DFT results

triclinic Ba2CaB2Se3S3 [P1]; r²SCAN-L (remark: doubtful: it includes the strain energy of another functional's geometry); energy of mixing from Ba2CaB2S6 and Ba2CaB2Se6 in the C2/m structure: 4.067 meV/atom
triclinic Ba2CaB2Se2S4 [P-1]; HSE06; energy of mixing from Ba2CaB2S6 and Ba2CaB2Se6 in the C2/m structure: 4.231 meV/atom